Simulation summary

## Al4NPAs2 (I-4, tetragonal)
HSE results
theoretical smallest direct gap: 1.665 eV